Computed values

## Si₂Zr (space group Cmcm, No. 63), interstitial phosphorus, another low site, P takes a site of Si and pushes that atom out, P next to 3 Si and 4 Zr, host Si displaced off the lattice sites, 0.36 Å from the nearest ideal Si site
PBEsol on rescaled r2SCAN geometries results
remark: not checked against measurements
relative energy above the r2SCAN lowest-energy site, where P has 3 Si and 4 Zr nearest neighbors and host Si atoms are relaxed off their lattice sites, no ZPE: 0.07 eV

## iodine transfer from cyclo[CH(SiI₃)CHCHCHCH]* to the mixed Mo–Si-terminated tetragonal MoSi₂(110) surface, giving cyclo[CH(SiI₂)CHCHCHCH]* + I*
r2SCAN+rVV10//rev-vdW-DF2 results
remark: the same calculation in rev-vdW-DF2 missed its lab check; an earlier saddle may be higher
transition-state energy relative to the adsorbed reactant: 0.23 eV
energy of the activated complex relative to the reactant in the gas phase: -2.66 eV